DFT-PBEsol run on tetragonal CuHfNi [#107] finished: lowest zone-centre optic mode frequency (negative when imaginary) = 169.2 cm-1, basal-plane resistivity due to electron-phonon scattering at room temperature = 15.54 μΩ·cm, ρph(300 K) along c = 17.88 μΩ·cm, EPC constant λ = 0.272, 300 K electron mean free path = 9.911 nm